crystal & space group & functional & hole effective mass in the ab plane [m0] & m$_h$* along c [m0] \\
\hline
Ag$_2$CdO$_4$ & I4$_1$/amd, No. 141 & DFT-r2SCAN & 3.8 & 1.7 \\